Simulation summary

r2SCAN run on clean TiN(100) after replacing N with 3 F at 5.6 nm⁻², recoil ejection of F from the surface, momentum imparted along the outward normal to F lying 2.81 Å below the uppermost atom and held to the surface by 3 F-Ti bonds, 0.71 nm² surface cell at 0 K finished: mean F–Ti anchoring bond length, pre-kick = 2.18 Å, Bader charge on the kicked F atom before the kick = -0.79 e, mean Bader charge ⟨q_Ti⟩ of its bonding partners before the recoil = 1.84 e